First-principles data

Formula, Space group, System, Functional, Remark, Substitution energy E_sub [eV]
L12 Cu3Pt, -, "Cr incorporated on the Pt sublattice (Cr_Pt), 1/8 substitution", DFT-r2SCAN, -, 1.16
MoSi2-type PdTi2, -, "As incorporated on the Ti sublattice (As_Ti), 1/18 substitution", PET-MAD-S 1.6 (machine-learned potential), -, -0.43
L12 CuAu3, -, "Cr incorporated on the Au sublattice (Cr_Au), 1/24 substitution", DFT-HSE06, -, -0.25
Hf2Sc3Sb3, P6_3/mcm, "Ge incorporated on the Sb sublattice (Ge_Sb), 1/12 substitution", mBEEF, doubtful: it includes the strain energy of another functional's geometry, 0.21
Nb3Rh, Pm-3n, "Sc substituting for Nb, 1 in 24", DFT-HSE06, -, 0.19
InTl2RbBr4, P2/m, "Pb incorporated on the Tl sublattice (Pb_Tl) (site 1 of 2), 1/8 substitution", WC, doubtful: it includes the strain energy of another functional's geometry, 1.40
orthorhombic MgGeN2, -, "Co incorporated on the Ge sublattice (Co_Ge), 1/8 substitution", DFT (LDA), doubtful: it includes the strain energy of another functional's geometry, 3.79
ordered In0.875Ga0.125As, I-4m2, "Te incorporated on the As sublattice (Te_As) (next to 4 In), 1/16 substitution", MS1, doubtful: it includes the strain energy of another functional's geometry, 0.42
NiCaAsN, P4/nmm, "Ba incorporated on the Ca sublattice (Ba_Ca), 1/8 substitution", rev-vdW-DF2, doubtful: it includes the strain energy of another functional's geometry, 0.97
CaS2O6, -, "Sc incorporated on the Ca sublattice (Sc_Ca) in a sheet, 1/4 substitution", r2SCAN+D3(BJ), -, 2.24
ordered Hf0.75Zr0.25S1.75Se0.25, P3m1, "Sb incorporated on the Hf sublattice (Sb_Hf) (site 2 of 3), 1/12 substitution", HSE06+D3(BJ), doubtful: it includes the strain energy of another functional's geometry, 4.86
chalcopyrite AlAgS2, I-42d, "Hg incorporated on the Ag sublattice (Hg_Ag), 1/8 substitution", optPBE-vdW, doubtful: it includes the strain energy of another functional's geometry, 1.31
Fe2CrMgB4, Pmmm, "N incorporated on the B sublattice (N_B) (3-fold site), 1/16 substitution", r2SCAN+rVV10, "doubtful: the run may have ended in a false, metastable or unconverged electronic or spin state", 3.31
Hf3Si2, P4/mbm, "Be incorporated on the Si sublattice (Be_Si), 1/12 substitution", r2SCAN+D3(BJ), -, 1.78
NiAs-type AlP, -, "C incorporated on the P sublattice (C_P), 1/18 substitution", DFT-PBEsol, -, 2.22
Ga2CdO4, P-42m, "Ge incorporated on the Ga sublattice (Ge_Ga), 1/8 substitution", DFT-PBEsol, doubtful, 0.88
BaNiGe, Pnma, "In substituting for Ge, 1 in 8", SevenNet-0 (machine-learned potential), -, 0.81
Sn2Ti4CP, P-3m1, "N incorporated on the C sublattice (N_C), 1/4 substitution", PET-OMat-S (machine-learned potential), -, -1.57
double perovskite YBa2SbO6, -, "Lu incorporated on the Y sublattice (Lu_Y), 1/4 substitution", GAM, doubtful: it includes the strain energy of another functional's geometry, 0.16
In5CaO8, F-43m, "Zn incorporated on the In sublattice (Zn_In) (4-fold site), 1/20 substitution", DFT-PBEsol, doubtful, -0.51
A15 IrTi3, -, "Re incorporated on the Ti sublattice (Re_Ti), 1/24 substitution", DFT-r2SCAN, -, -0.50
Al5W, P6_322, "Ir incorporated on the Al sublattice (Ir_Al) (site 3 of 3), 1/30 substitution", r2SCAN+SOC, doubtful: it includes the strain energy of another functional's geometry, -0.81
Cu3SbSe4, Pmn2_1, "Bi incorporated on the Se sublattice (Bi_Se) (site 1 of 3), 1/16 substitution", DFT-r2SCAN, -, 1.18
SnCa2O4, Pbam, "Mn incorporated on the Ca sublattice (Mn_Ca), 1/8 substitution", DFT-PBEsol, -, 4.14
ordered GaP0.25As0.5Sb0.25, Pm, "Ge incorporated on the As sublattice (Ge_As) (site 1 of 2), 1/8 substitution", DFT-HSE06, doubtful, 1.43
La2AgCu, Pmn21, "Au substituting for Ag, 1 in 8", DFT-r2SCAN, -, -1.31
Nb3Sb2Te5, I-43m, "Sn incorporated on the Sb sublattice (Sn_Sb), 1/8 substitution", DFT-PBEsol, doubtful, 0.64
In2SbSe, P4/mmm, "Bi incorporated on the In sublattice (Bi_In) (next to 2 Sb and 4 Se), 1/16 substitution", r2SCAN-L, doubtful: it includes the strain energy of another functional's geometry, 0.49
In2Ca4O, I4_1/amd, "Mg incorporated on the Ca sublattice (Mg_Ca) (13-fold site), 1/16 substitution", MACE-MPA-0 (machine-learned potential), -, 0.68
LaIr3Pt2, P6/mmm, "Ba substituting for La, 1 in 6", DFT-PBEsol, doubtful, 2.23
ordered CdS0.75Se0.25, C2/m, "Cl incorporated on the S sublattice (Cl_S) (site 2 of 2), 1/12 substitution", PET-MAD-S 1.6 (machine-learned potential), -, -1.07
beta′-MoO3, P21/c, "La substituting for Mo (site 2 of 2), 1 in 8", DFT-HSE06, doubtful: it includes the strain energy of another functional's geometry, 2.77